| formula | case | method | result |
|---|---|---|---|
| intermediate in the gas-phase ligand-exchange reaction W(CH₃)₆ + AlH₃ → WH(CH₃)₅ + AlH₂(CH₃) | 2S+1 = 1, both reactant-side and product-side bonds present | ωB97X-D3(BJ) | W–C distance (bond broken in the reaction) 2.41 angstrom; Mayer bond order of the W–C bond broken in the reaction 0.58; Al–H distance (bond broken in the reaction) 1.68 angstrom; Mayer bond order of the Al–H bond broken in the reaction 0.36; W–H distance (bond formed in the reaction) 1.80 angstrom; W–H Mayer BO (bond made in the reaction) 0.55 |
| gas-phase protolysis WH2Cp2 + HBr → WH2CpBr + CpH | - | ωB97X-D3(BJ) | d(W-C) for the reacting bond of reactant 1 2.22 angstrom; first-reactant Mayer bond order for the W–C bond that undergoes reaction 2.46; Hirshfeld atomic charge on tungsten in reactant 1 0.17 e; reacting H-Br bond distance in reactant 2 1.42 angstrom; MBO(H–Br) for the reacting bond in the second reactant 0.99 |